According to r²SCAN, a (0001) slab of β-Si3N4 in P6_3/m (film 7.3 angstroms in thickness) has a VBM depth below vacuum of 6.0 eV.
At the optB88-vdW level, the (11-20) surface of RbPb2AsBr2 in P-6m2 (4.3 Å film) shows an electron affinity χ of 2.9 eV.
According to rev-vdW-DF2, iron replacing platinum in PtTaSe4 in P-3m1 (1/4 substitution) has an electronic density of states near the Fermi level (within about 0.4 eV) of 0.492 states/eV per atom, a spin polarisation in the vicinity of the Fermi level of -19.82 %, a M_tot per cell of 1.538 μB and a maximum local spin moment of 1.413 μB.
At the revPBE level, Ti2CN in P-3m1 shows an electronic density of states near the Fermi level (within about 0.2 eV) of 0.422 states/eV per atom and an average electron speed at the Fermi level of 3.756 10⁵ m/s.
At the LDA level, WHfN2 in P-6m2 shows a B0 of 339 GPa.
According to PW91, antimony replacing tellurium (site 3 of 3) in ordered MoS0.5Te1.5 in P3m1 (16.7% Sb substitution) has a calculated electronic gap between occupied and empty levels of 0.000 eV.
According to PBE+D3(BJ), a two-dimensional (2D) nanosheet of HfSTe in P3m1 (layer count 2) (remark: doubtful) has a work function of 4.8 eV.
According to PBEsol, a (010) slab of CuAgCo2 in Cm (film 3.9 angstroms in thickness) has a surface energy γ of 1.9 J/m².
At the revPBE level, palladium replacing lithium in Cu3Au-type LiAu3 (25% Pd substitution) shows an electronic density of states near the Fermi level (within about 0.4 eV) of 0.288 states/eV per atom.
At the PBE level, Cu3Zn in R-3m shows an electronic density of states near the Fermi level (within about 0.2 eV) of 0.276 states/eV per atom and an average electron speed at the Fermi level of 10.42 10⁵ m/s.
When Zn (P63/mmc) is measured, the work function is 4.33 eV (polycrystal or average over low-index faces). According to PBE, a (11-20) slab of hcp Zn (film 9.2 angstroms in thickness) has a work function of 4.2 eV.
At the PBE level, AgLiCs2Cl4 in P4mm shows a me* of 0.41 m0.
According to PBEsol, Ga3AsN2 in Cmc2_1 has a volume per atom of 14 Å³ per atom.
At the HSE06@PBE level, a (100) slab of RbO in Immm (film 6.2 angstroms in thickness) shows an electron affinity χ of 1.1 eV.
At the HSE06 level, neutral interstitial cesium in CrAgCs2Cl6 in P-3m1 (periodic cell with 30 atoms) shows a calculated largest Eg near the Fermi energy of 2.693 eV, a calculated electronic gap between occupied and empty levels of 2.693 eV, a M_tot per cell of 10 μB and a maximum local spin moment of 3.698 μB.
According to PBE0, CuLi2O2 in Immm (remark: doubtful) has a calculated largest Eg near the Fermi energy of 3.694 eV.